We ran r2SCAN on Ca2AgCoN2 (space group Pmmm) and found that its slope of Eg versus pressure is -45.7 meV/GPa, its computed ∂Eg/∂(ln V) is 3.96 eV, its computed hydrostatic deformation potential of the lowest direct gap (dE/d ln V) is 3.58 eV, its log-log slope of magnetic moment versus volume is 0.67 and its bulk modulus of elasticity is 86.6 GPa.
When Hf3RhIr2Al3 (space group P-62m) is calculated with r2SCAN, the heat of formation is -1.0 eV atom⁻¹.